Computed values

DFT (r2SCAN) predicts that the (001) surface of tetragonal Ta₂CN (P4/mmm, No. 123) (remark: on the TaN side of (001), with the saddle 0.03 eV below the gas) has a ΔE‡_diss from NH₃(g) (r²SCAN) of 0.00 eV. DFT (r2SCAN) predicts that the (211) surface of orthorhombic HoNbB₄ (Pbam, No. 55) (remark: on (211), with the saddle 0.56 eV below the gas) has a ΔE‡_diss from NH₃(g) (r²SCAN) of 0.00 eV. DFT (r2SCAN) gives the (010) surface of orthorhombic TiNbB₃ (Cmcm, No. 63) (remark: on (010), with the saddle 0.73 eV below the gas) a ΔE‡_diss from NH₃(g) (r²SCAN) of 0.00 eV. DFT (r2SCAN) gives the (100) surface of B2 ZrZn (remark: on the Zr side of (100), with the saddle 0.83 eV below the gas) a ΔE‡_diss from NH₃(g) (r²SCAN) of 0.00 eV. DFT (r2SCAN) gives the (001) surface of Sc2ZrN3 (I4/mmm) (remark: on (001), with the saddle 0.05 eV below the gas) a ΔE‡_diss from NH₃(g) (r²SCAN) of 0.00 eV. DFT (r2SCAN) predicts that the (310) surface of Sc6As2S (C2/m) (remark: on (310), with the saddle 0.26 eV below the gas) has a ΔE‡_diss from NH₃(g) (r²SCAN) of 0.00 eV.